Calculated properties

Calculations on a Cl atom (in Cl4Ta; bonded to Ta, and to 2 Ru of the surface) of reacted TaCl5 (split into Cl4Ta (on Al and Ru) and Cl (on Al and Ru)) on pristine RuAl (110) facet (coverage 1.00 per nm²) with r²SCAN ΔSCF on r²SCAN+rVV10 geometries (remark: not checked against measurements; other products may be lower) yield a Cl 2p3/2 binding energy plus the adsorbate-free surface's work function, minus the mean 2p3/2 binding energy of the inequivalent Cl atoms bonded to Ta in gaseous TaCl5 of -2.51 eV, an initial-state part of the Cl 2p3/2 shift (relative to Cl bonded to Ta in gaseous TaCl5, the mean over its unlike such atoms, after adding the adsorbate-free surface's work function) of 0.07 eV and a final-state (screening) part of the Cl 2p3/2 shift (relative to Cl bonded to Ta in gaseous TaCl5, the mean over its unlike such atoms, after adding the adsorbate-free surface's work function) of -2.58 eV.
Calculations on a Cl atom (bonded to 3 Mo of the surface; one of 2 alike) of reacted BCl3 (split into BCl (on Mo) and 2 × Cl (on Mo)) on clean Mo(110) (coverage 0.89 per nm²) with PBEsol ΔSCF on r²SCAN+rVV10 geometries (remark: not checked against measurements; other products may be lower) yield a Cl 2p3/2 BE shift (after adding the work function of the surface without adsorbates, reference: Cl attached to B in BCl3 vapor) of -2.68 eV.
With RPBE ΔSCF on r²SCAN+rVV10 geometries, we obtain for a Cl atom (in Cl3Ti; bonded to Ti, and to Ni of the surface) of reacted TiCl4 (split into Cl3Ti (on Ni and Si) and Cl (on Si)) on bare, unpassivated NiSi(010) (space group No. 62, Pnma setting, b shortest) (coverage 0.89 per nm²) (remark: not checked against measurements; the thin slab distorts; the surface is metastable, as it has a lower form; other products may be lower) a Cl 2p3/2 BE shift (after adding the work function of the surface without adsorbates, reference: Cl attached to Ti in TiCl4 vapor) of -2.90 eV.
With RPBE ΔSCF on r²SCAN+rVV10 geometries, we obtain for a Cl atom (bonded to 3 Ru of the surface; one of 3 alike) of the adsorbed product of the step TiCl2* → TiCl* + Cl* (earlier: TiCl4 dissociates at its bond to Cl, then the fragment gives Cl to the face) on clean Ru(0001) (coverage 0.99 per nm²) (remark: not checked against measurements; the product may have lower forms) a Cl 2p3/2 BE shift (after adding the work function of the surface without adsorbates, reference: Cl attached to Ti in TiCl4 vapor) of -2.11 eV.
With PBEsol ΔSCF on r²SCAN+rVV10 geometries, we obtain for a Cl atom (bonded to Si of the surface) of reacted SiHCl3 (split into Cl2HSi (on Si) and Cl (on Si)) on clean Si(100)-p(2×2) with buckled dimers (coverage 0.85 per nm²) (remark: not checked against measurements; other products may be lower) a ΔBE(Cl 2p3/2) vs. Cl bonded to Si in SiHCl3(g) of -2.60 eV.
Calculations on a Cl atom (bonded to Ti; Cl-Ti 2.17 Å) of intact adsorbed TiCl4 on amorphous Al2O3 with 7.2 F per nm² (coverage 0.90 per nm²) with r²SCAN ΔSCF on r²SCAN+rVV10 geometries (remark: not checked against measurements; one small patch, and a learned potential made the glass; the surface is metastable, as it has a lower form; partly dissociated, with a bond stretched by over 18%; a bond of the surface opens) yield a ΔBE(Cl 2p3/2) vs. Cl bonded to Ti in TiCl4(g) of -0.83 eV, an initial-state Cl 2p3/2 chemical shift referenced to Ti-bonded Cl in the free TiCl4 molecule of 0.00 eV and a final-state contribution to the Cl 2p3/2 core-level shift relative to Cl bonded to Ti in gas-phase TiCl4 of -0.83 eV.
With RPBE ΔSCF on r²SCAN+rVV10 geometries, we obtain for a Cl atom (in CH3Cl2Si; bonded to Si, and to Ir of the surface) of reacted SiMeCl3 (split into CH3Cl2Si (on Ir and O) and Cl (on Ir)) on Ir(111) surface with a 1/4 ML (2×2) oxygen overlayer in fcc hollow sites (coverage 0.98 per nm²) (remark: not checked against measurements; other products may be lower) a core-level Cl 2p3/2 binding-energy shift (relative to Cl bonded to Si in gaseous SiMeCl3, after adding the adsorbate-free surface's work function) of -1.53 eV.
With RPBE ΔSCF on r²SCAN+rVV10 geometries, we obtain for a Cl atom (bonded to 3 Cu of the surface) of reacted SiMeCl3 (split into CH3Cl2Si (on Cu) and Cl (on Cu)) on clean Cu(111) (coverage 1.14 per nm²) (remark: not checked against measurements; other products may be lower) a core-level Cl 2p3/2 binding-energy shift (relative to Cl bonded to Si in gaseous SiMeCl3, after adding the adsorbate-free surface's work function) of -3.22 eV.
With HSE06 ΔSCF on r²SCAN+rVV10 geometries, we obtain for a Cl atom (bonded to Mo, and to Si of the surface) of intact adsorbed MoOCl4 on dried a-SiO2 with strained, exposed Si atoms and 1.4 free OH groups per nm² (coverage 0.69 per nm²) (remark: not checked against measurements; one small patch, and a learned potential made the glass; the surface is metastable, as it has a lower form; at best metastable, as a reacted form is lower) a ΔBE(Cl 2p3/2) vs. Cl bonded to Mo in MoOCl4(g) of 0.50 eV.
Calculations on a Cl atom (in Cl3Hf; bonded to Hf, and to Ga of the surface; one of 2 alike) of the adsorbed product of the step HfCl4 → HfCl3* + Cl* on pristine GaN (10-10) facet (coverage 1.01 per nm²) with r²SCAN ΔSCF on r²SCAN+rVV10 geometries (remark: not checked against measurements; the product may have lower forms) yield a ΔBE(Cl 2p3/2) vs. Cl bonded to Hf in HfCl4(g) of -1.81 eV, an initial-state Cl 2p3/2 chemical shift referenced to Hf-bonded Cl in the free HfCl4 molecule of -0.23 eV and a final-state contribution to the Cl 2p3/2 core-level shift relative to Cl bonded to Hf in gas-phase HfCl4 of -1.58 eV.
With RPBE ΔSCF on r²SCAN+rVV10 geometries, we obtain for a Cl atom (bonded to Si) of intact adsorbed SiH3Cl on pristine NiAl (110) facet (coverage 1.08 per nm²) (remark: not checked against measurements; partly dissociated, with a bond stretched by over 18%; at best metastable, as a reacted form is lower) a Cl 2p3/2 BE shift (after adding the work function of the surface without adsorbates, reference: Cl attached to Si in SiH3Cl vapor) of -2.56 eV.
Calculations on a Cl atom (in Cl3Hf; bonded to Hf; one of 3 alike) of the adsorbed product of the step O-H* + HfCl4 → O-HfCl3* + HCl on hydroxylated (111)-oriented slab of bixbyite In2O3 with 3.4 bridged OH groups per nm² (coverage 0.56 per nm²) with PBEsol ΔSCF on r²SCAN+rVV10 geometries (remark: not checked against measurements; the product may have lower forms) yield a ΔBE(Cl 2p3/2) vs. Cl bonded to Hf in HfCl4(g) of -3.03 eV.